Relaxed structures from a DFT study of cleavage through a sheet of interstitial H in the (10-10) plane of AlN (P63mc); wurtzite structure, 12.95 H per nm² or 2 per primitive cell of the plane, neutral cell, cut between atomic planes 1.79 Å apart, with Al and N outermost on both sides

They can include metastable forms, forms that only their symmetry keeps from distorting, and reference structures, such as a clean host or a free molecule. Many lattices were held, and may come from another functional. Learned potentials proposed many of the starting structures, and made any amorphous part.

A slab (8 Al, 2 H and 8 N atoms), relaxed in r2SCAN with the first 4 atoms held:
18
Lattice="3.1049 0 0 0 4.9754 0 0 0 21.5" pbc="T T F"
N 0 0.6 9.835
Al 0 2.499 9.835
Al 0 0.011 11.628
N 0 3.088 11.628
N 0 2.597 6.307
Al 0 0.869 6.567
Al 1.553 3.187 7.025
N 1.553 0.105 7.105
N 1.553 3.074 8.981
Al 1.553 4.943 9.017
N 1.553 0.604 12.523
Al 1.553 2.506 12.527
N 1.553 3.089 14.314
Al 1.553 4.963 14.302
N 0 0.623 15.155
Al 0 2.533 15.256
H 0 0.269 16.115
H 0 3.01 16.773
